[r²SCAN+rVV10] La₂Sc₃Ga₄ [P2₁/c], (100) surface plane: work function Φ = 3.9 eV
[r²SCAN+rVV10] Rb₂MgSnTe₄ [I-42m]: calculated density = 4.79 g/cm^3, E_hull (compound itself excluded from the hull) = -31 meV atom⁻¹, atomization energy per atom = 3.05 eV/atom
[r2SCAN meta-GGA] Nb₄O₅ [P4₂/nmc], Br at an interstitial site (remark: may include the filling of a band): single-atom bromine binding energy in the host = -5.43 eV
[r2SCAN meta-GGA] HfO₂ [Cc], ISPIN = 1: calculated density = 10.28 g/cm^3, atomization energy per atom = 7.79 eV/atom; vs measured: HfO2 (phase not stated): cohesive energy 7.98 eV per atom (atomization enthalpy at 298 K, from measured heats, thermochemical cycle); HfO2 (tetragonal, P42/nmc): density 10.01 g/cm³ (high-temperature phase)
[r²SCAN+rVV10] KTe₂F₉ [P-1]: STH level depth = 3.21 eV, self-trapping energy EST of a hole = 1.275 eV
[r2SCAN meta-GGA] NaCaYF6 [P3], (10-11) surface: surface energy = 0.8 J m⁻²
[r²SCAN+rVV10] BiSbTe₃ [P2/m]: shear elastic modulus = 19 GPa, tensile modulus = 47 GPa
[r2SCAN meta-GGA] V₆₄SnSi₃₁C₃₂ [P-6m2]: total magnetic moment per atom = 0.0 μB/atom
[DFT (PBEsol)] Zr3Ge2 [P4/mbm]: average volume per atom = 19 Å^3/atom
[r2SCAN meta-GGA] Ba2Cu6As3 [P-62m]: calculated density = 6.25 g/cm^3, E_hull (compound itself excluded from the hull) = 45 meV atom⁻¹, atomization energy per atom = 3.76 eV/atom, D(EF) = 0.16 per eV per atom
[HSE06 hybrid DFT] K2P2S6 [Immm]: calculated bandgap energy = 2.6 eV
[r²SCANh] Hg₇CdZn₂₄S₃₂ [Cm]: total magnetic moment per atom = 0.0 μB/atom
[r²SCAN+rVV10] CdGeI₄ [C2/m], neutral vacant Ge site, under germanium-rich conditions: energy of formation = 1.8 eV
[r2SCAN meta-GGA] ZnMoN₂ [P6₃mc], Na at an interstitial site: insertion voltage for a single Na atom = -3.45 V, change in cell volume induced by one extra sodium atom = 11.6 Å³, net spin moment change of the simulation cell after inserting one sodium atom = 0.00 μB
[r²SCAN+rVV10] Pd₂₀Sb₇ [R-3], (21-31) surface plane: surface energy = 1.5 J m⁻²
[r2SCAN meta-GGA] K₂Cu₂ThTe₄ [C2/m]: calculated bandgap energy = 0.7 eV
[HSE06+D3] ordered GaSe₀.₅S₀.₅ [Pnma]: total magnetic moment per atom = 0.0 μB/atom
[r²SCAN+rVV10] CaPtZn [Imma]: calculated density = 9.11 g/cm^3, atomization energy per atom = 4.12 eV/atom, D(EF) = 0.427 per eV per atom
[r²SCAN+rVV10] Ga₄SnAs₂S [I-42m], (211) surface plane: surface energy = 0.8 J m⁻²
[r2SCAN meta-GGA] Sc₂HfN₃ [I4/mmm]: total magnetic moment per atom = 0.0 μB/atom
[r²SCANh] ordered HgSn₀.₅Si₀.₅P₂ [I-4]: average volume per atom = 23 Å^3/atom
[HSEsol] In₂₄Al₇SbN₃₂ [P1]: calculated bandgap energy = 0.8 eV
[r²SCAN+D4] GeSiTe3 [P-31m], (10-12) surface: surface energy = 0.2 J m⁻²
[r²SCAN+U] KMnPO₄·H₂O [Pmn2₁], (010) surface plane: valence band maximum below the vacuum level = 3.8 eV